Simulation summary

Crystal & Space group & Theory & low-frequency dielectric constant \\
\hline
AlYGaScN$_{4}$ & Pm & r2SCAN meta-GGA & 12.4 \\